compound & space group & method & hole-band spin splitting [meV] & coefficient α of the SOC-induced valence-band spin splitting [eV Å] & conduction-band spin splitting [meV] & spin-splitting strength α in the conduction band [eV Å] \\
\hline
cubic MgTlF$_3$ & Pm-3m & r2SCAN+SOC & 0.00 & 0.00 & 0.00 & 0.00 \\
C2H2F3KO4S & P21/c & r2SCAN+SOC & 0.00 & 0.00 & 0.00 & 0.00 \\